Calculated properties

1. Al9BaRu2 in P6/mmm, (10-10) facet: DFT-r2SCAN surface energy 1.26 J/m²
2. Tl4SiCS6 in P-1, (10-3) surface: r²SCAN+rVV10 (remark: perhaps lowered by a distortion) surface energy 0.22 J/m²
3. ordered Mg0.75Zn0.25S in P-43m, (210) facet: DFT-r2SCAN surface energy 0.87 J/m²
4. Al9Ir2La in P6/mmm, (10-10) facet: DFT-r2SCAN surface energy 1.21 J/m²
5. LiPtSb2 in P-3m1, (10-11) surface: DFT-r2SCAN surface energy 0.71 J/m²
6. Al2FeIr2Ta in P-3m1, (02-21) facet: DFT-r2SCAN surface energy 2.24 J/m²
7. As2CaO6 in P-31m, (10-12) facet: DFT-r2SCAN surface energy 0.95 J/m²
8. ordered Sc0.8In0.2N in I4/m, (001) facet: DFT-r2SCAN surface energy 1.25 J/m²
9. GePt2 in I4/mmm, (001) facet: DFT-r2SCAN surface energy 1.14 J/m²
10. CaTa2O6 in Pbcn, (211) surface: DFT-r2SCAN surface energy 1.10 J/m²
11. Au6PdTl in I4/mmm, (114) facet: DFT-r2SCAN surface energy 0.79 J/m²
12. CuNb2O6 in P21/c, (001) facet: DFT-r2SCAN surface energy 0.71 J/m²
13. CoAlO3 in R-3, (0001) surface, no spin: DFT-r2SCAN surface energy 2.45 J/m²
14. GaAl4Cr2V5O18 in P-1, (001) surface: DFT-r2SCAN surface energy 1.34 J/m²
15. BiPdTe in P63/mmc, (10-11) facet: r²SCAN+rVV10 (remark: perhaps lowered by a distortion) surface energy 0.17 J/m²
16. B2FeMo2 in P4/mbm, (301) facet: DFT-r2SCAN surface energy 3.25 J/m²